Calculations on Ba₂SrBi₂ in P3̄m1, No. 164 with r2SCAN+rVV10 yield a hole mass (in the ab plane) of 1.5 m_e and a hole mass (along c) of 0.12 m_e.
Calculations on RbHTeOF₄ in C2/c, No. 15 with HSE06 yield a computed band gap of 6.6 eV.
With r2SCAN, we obtain for BaCaCuGe₂Si in Fmmm, No. 69 a permittivity at 633 nm (ε1) of 11 and a permittivity at 633 nm (ε2) of 17.
With r2SCAN, we obtain for IrPd₂Al₈ in C2/m, No. 12 a mean Bader charge (Ir) of -5.17 e, a mean Bader charge (Pd) of -2.82 e and a mean Bader charge (Al) of 1.35 e.
Calculations on C₁₄H₁₅NO₂ in Aea2, No. 41 with r2SCAN+rVV10 yield a mean Bader basin volume (C) of 10.1 Å³, a mean Bader basin volume (H) of 6.4 Å³, a mean Bader basin volume (O) of 14.3 Å³ and a mean Bader basin volume (N) of 13.4 Å³.
Calculations on C₁₀H₁₅CuN₃O₄ in P1̄, No. 2 with r2SCAN+rVV10 yield an electron density of states mass of 15 m_e, an effective density of conduction states at 300 K of 1.5e+21 per cm³, a distance to the next conduction band of its spin of 1.51 eV, a hole mass of 40 m_e, a hole density of states mass of 16 m_e and an effective density of valence states at 300 K of 1.6e+21 per cm³.
Calculations on Ca3PdIn3Si2 in P-62m with r2SCAN yield a formation energy of -0.6 eV per atom.
With r2SCAN+rVV10 shifted to the HSE06 gap, we obtain for C₅H₇CdCl₂NO₂ in P2₁2₁2₁, No. 19 a refractive index at long wavelengths of 1.74, an electronic permittivity of 3.01, a refractive index at 589 nm of 1.78, a birefringence at long wavelengths of 0.263, a birefringence at 589 nm of 0.298 and a Abbe number of 25.
Calculations on Sc₃PdCu₂Al₃ in P6̄2m, No. 189 with r2SCAN yield a states at the Fermi level per eV per atom of its element (Sc 3d) of 0.76, a states at the Fermi level per eV per atom of its element (Pd 4d) of 0.13, a states at the Fermi level per eV per atom of its element (Cu 3d) of 0.095 and a states at the Fermi level per eV per atom of its element (Al 3p) of 0.39.
Calculations on Ni₂RhP in Cmcm, No. 63 with r2SCAN yield an elastic constant (C44) of 57.3 GPa, an elastic constant (C55) of 97.5 GPa and an elastic constant (C66) of 103 GPa.
With r2SCAN+rVV10, we obtain for Ca3Y2ScTe6 in C2/m a unscreened plasma energy of free electrons of 3.61 eV, a least unscreened plasma energy over polarisations of 2.89 eV, a lowest plasmon of 1.56 eV, a width of clear window above plasmon of 0.00 eV, a sunlight absorbed by an opaque piece of 65 % and a daylight through a 10 nm film of 82 %.
With r2SCAN shifted to the HSE06 gap, we obtain for Ca₂ScGaS₅ in Cmc2₁, No. 36 a refractive index at long wavelengths of 2.38, an electronic permittivity of 5.67, a refractive index at 589 nm of 2.51, a birefringence at long wavelengths of 0.042, a birefringence at 589 nm of 0.060 and a Abbe number of 14.
With r2SCAN, we obtain for Sr6Ga2N in P21/c an electrons outside the atoms per formula unit of 0.42.
Calculations on Tm2Fe3Si5 in P4/mnc with r2SCAN yield a formation energy of -0.6 eV per atom.
With r2SCAN, we obtain for V2MoRu5 in Fmm2 an elastic constant (C11) of 441 GPa, an elastic constant (C12) of 189 GPa, an elastic constant (C13) of 216 GPa, an elastic constant (C22) of 449 GPa, an elastic constant (C23) of 184 GPa and an elastic constant (C33) of 429 GPa.
With r2SCAN, we obtain for Ca₂Fe₂N₃ in C2/m, No. 12 a distance to the next valence band of its spin of 0.56 eV.